Calculated properties

[r2SCAN+rVV10] La2GeBrCl [P3m1]: formation energy = -1.9 eV/atom
[DFT-r2SCAN] ZnTi0.125Ge0.875O3 [R-3], random alloy: formation energy = -1.9 eV/atom
[r2SCAN+rVV10] PtVTe4 [C2/m]: formation energy = -0.4 eV/atom
[DFT-r2SCAN] Ru0.5Fe0.5Al6 [Cmcm], random solid solution: formation energy = -0.2 eV/atom
[DFT-r2SCAN] Ba2CrCu2F12 [P-1]: formation energy = -3.0 eV/atom
[r2SCAN+rVV10] Sc2Te2.25S0.75 [Fddd], random solid solution: formation energy = -1.6 eV/atom
[DFT-r2SCAN] ZnSi(As0.625P0.375)2 [I-42d], random solid solution: formation energy = -0.3 eV/atom
[DFT-r2SCAN] B0.933Cr0.067As [F-43m], random solid solution: formation energy = 0.0 eV/atom
[DFT-r2SCAN] Ga4MgO7 [C2/c]: formation energy = -2.2 eV/atom
[DFT-r2SCAN] Mo3MnGa2C2 [P3m1]: formation energy = -0.1 eV/atom
[r2SCAN+rVV10] ordered Ba0.5Ca0.5IrSi [P4mm]: formation energy = -0.8 eV/atom
[DFT-r2SCAN] Bi3O7Pd [C2221]: formation energy = -1.0 eV/atom
[r2SCAN+rVV10] ordered HgTe0.25Se0.25S0.5 [I-42m]: formation energy = -0.2 eV/atom
[DFT-r2SCAN] Al1.75Sc0.25O3 [R-3c], random alloy: formation energy = -3.3 eV/atom
[r2SCAN+rVV10] Pb0.255Ba0.745S [Fm-3m], random solid solution: formation energy = -2.0 eV/atom
[r2SCAN+rVV10] CdGe(As0.375P0.625)2 [I-42d], random solid solution: formation energy = -0.1 eV/atom
[DFT-r2SCAN] V0.5Mg0.5B2 [P6/mmm], random solid solution: formation energy = -0.5 eV/atom
[DFT-r2SCAN] Ti2In0.5Ga0.5N [P63/mmc], random solid solution: formation energy = -1.3 eV/atom
[DFT-r2SCAN] CuIn0.233Sc0.767O2 [R-3m], random solid solution: formation energy = -2.3 eV/atom
[DFT-r2SCAN] La2Bi0.467Te0.533O2 [I4/mmm], random solid solution: formation energy = -3.1 eV/atom
[DFT-r2SCAN] Al0.117Ga0.883N [P63mc], random alloy: formation energy = -0.8 eV/atom
[DFT-r2SCAN] Bi12SiO20 [I23]: formation energy = -1.5 eV/atom
[r2SCAN+rVV10] CaGe3Se4 [Pm]: formation energy = -0.7 eV/atom
[DFT-r2SCAN] Zr5Ge2.25Ir0.75 [P63/mcm], random solid solution: formation energy = -0.8 eV/atom